DFT results

We ran DFT-HSE06 on F$_\text{O}$ in Bi$_{3}$InMo$_{2}$O$_{12}$ in C2/c, #15 (8f site at (0.05, 0.29, 0.53)) (remark: further charges may be stable) and found that its (+/0) charge transition level above the VBM is 3.25 eV and its (+/0) charge transition level below the CBM is 0.70 eV.
We ran r2SCAN with HSE06 band edges on Si$_\text{i}$ in HP3-SiS$_{2}$ and found that its (0/−) charge transition level above the VBM is 2.53 eV, its (0/−) charge transition level below the CBM is 1.67 eV, its (−/2−) charge transition level above the VBM is 3.38 eV and its (−/2−) charge transition level below the CBM is 0.82 eV.
When C$_\text{O}$–Hf$_\text{In}$ in bixbyite In$_{2}$O$_{3}$ in Ia$\bar{3}$, #206 is calculated with PBE0 (remark: at or just beyond a band edge in HSE06), the (0/−) charge transition level above the VBM is 3.20 eV and the (0/−) charge transition level below the CBM is 0.10 eV.
When Cl$_\text{O}$ in SrCa(CO$_{3}$)$_{2}$ in Pmc2$_{1}$, #26 (Wyckoff position 2b at (0.5, 0.15, 0.88)) is calculated with DFT-HSE06 (remark: further charges may be stable), the (+/0) charge transition level above the VBM is 3.88 eV, the (+/0) charge transition level below the CBM is 2.91 eV, the (0/−) charge transition level above the VBM is 3.90 eV and the (0/−) charge transition level below the CBM is 2.88 eV.
When Ge$_\text{P}$ in α-ZnP$_{2}$ in P4$_{3}$2$_{1}$2, #96 (Wyckoff position 8b at (0.18, 0.7, 0.44)) is calculated with DFT-HSE06, the (+/0) charge transition level above the VBM is 0.26 eV, the (+/0) charge transition level below the CBM is 1.89 eV, the (0/−) charge transition level above the VBM is 0.83 eV and the (0/−) charge transition level below the CBM is 1.32 eV.
We ran DD-RSH-CAM on V on Mg's site in Na6MgS4 in P63mc and found that its (2+/+) charge transition level above the VBM is 0.58 eV, its (2+/+) charge transition level below the CBM is 4.27 eV, its (+/0) charge transition level above the VBM is 2.54 eV and its (+/0) charge transition level below the CBM is 2.32 eV.
We ran DFT-HSE06 on Mn$_\text{Al}$ in BeAl$_{2}$SiN$_{4}$ in I$\bar{4}$2m, #121 and found that its (2+/+) charge transition level above the VBM is 0.95 eV, its (2+/+) charge transition level below the CBM is 3.74 eV, its (+/0) charge transition level above the VBM is 1.65 eV, its (+/0) charge transition level below the CBM is 3.04 eV, its (0/−) charge transition level above the VBM is 2.53 eV and its (0/−) charge transition level below the CBM is 2.16 eV.
We ran PBE0 on v$_\text{O}$ in baddeleyite (ZrO$_{2}$) (remark: at or just beyond a band edge in HSE06) and found that its (−/2−) charge transition level above the VBM is 5.69 eV and its (−/2−) charge transition level below the CBM is 0.28 eV.
When Mo$_\text{i}$ in ordered W$_{0.5}$Mo$_{0.5}$S$_{2}$ in P$\bar{6}$m2, #187 is calculated with DFT-HSE06, the (3+/2+) charge transition level above the VBM is 0.46 eV, the (3+/2+) charge transition level below the CBM is 0.91 eV, the (2+/+) charge transition level above the VBM is 1.05 eV and the (2+/+) charge transition level below the CBM is 0.31 eV.
We ran DD-RSH-CAM on v$_\text{I}$ in Re$_{6}$Se$_{7}$I$_{4}$ in R3c, #161 (6a position with (x, y, z) = (0, 0, 0.14)) and found that its (+/0) charge transition level above the VBM is 0.67 eV, its (+/0) charge transition level below the CBM is 2.21 eV, its (0/−) charge transition level above the VBM is 1.46 eV and its (0/−) charge transition level below the CBM is 1.42 eV.
When Rb vacancy in Cs2RbGe2Br7 in C2/m is calculated with r2SCAN+rVV10 with HSE06 band edges, the (0/−) charge transition level above the VBM is 0.01 eV and the (0/−) charge transition level below the CBM is 1.76 eV.
We ran r2SCAN with HSE06 band edges on Ge$_\text{As}$ in RhSbAs in P2$_{1}$/c, #14 and found that its (0/−) charge transition level above the VBM is 0.01 eV and its (0/−) charge transition level below the CBM is 0.58 eV.